{"compound": "Cu2Al2O5", "space_group": "C2/m", "method": "r2SCAN", "volume [Å³ per atom]": 9.9}
{"compound": "CuMn(CO3)2", "space_group": "P21/c", "method": "r²SCAN+U", "bulk modulus B0 [GPa]": 113}
{"compound": "Ni3TiTe5", "space_group": "R-3m", "method": "r²SCAN+rVV10", "E_form [eV per atom]": -0.45}
{"compound": "Sr3LaWN5", "space_group": "P21/m", "method": "r2SCAN", "crystal density [g/cm^3]": 6.11, "energy above the convex hull of competing phases [meV atom⁻¹]": 29, "energy of cohesion [eV per atom]": 5.35}